vdW-DF2 predicts that a free-standing 2D crystal of In3GaSe3S (biaxial strain ε∥ = -2.4%) (remark: doubtful) has an electron affinity of 4.24 eV.

HSE06@PBE predicts that a free-standing 2D crystal of germanium monosulfide (GeS) has an electron affinity of 2.95 eV.

HSE03 gives a free-standing 2D crystal of Ge2PBr (biaxial strain ε∥ = -2%) an electron affinity of 4.07 eV.

HSE06@PBE gives a free-standing 2D crystal of ZrSnS4 an electron affinity of 6.08 eV.